First-principles data

At the the learned potential PET-MAD (on structures that it relaxed and DFT didn't) level, AgInGeS4 in I-4 (ion: Ag, by: vacancy) shows a migration barrier for Ag by vacancies, by a learned potential of 0.50 eV.